First-principles data

β-silicon nitride (P6<sub>3</sub>/m), mercury-for-silicon substitution, defect charge +1, electron spin 3/2, point symmetry ~C1; PBEsol on HSE06 geometries (remark: the ground state is unsure); total spin-up minus spin-down population of the Hg atoms 0.18 electrons; total spin-up minus spin-down population of the N atoms 2.77 electrons; total spin-up minus spin-down population of the Si atoms 0.04 electrons